Simulation summary

alpha-Al2O3, nitrogen-on-oxygen substitution by r2SCAN meta-GGA (remark: the spin is unsure; this charge state isn't settled) → N site-projected magnetic moment inside the PAW augmentation sphere, defect charge +4 0.52 μ_B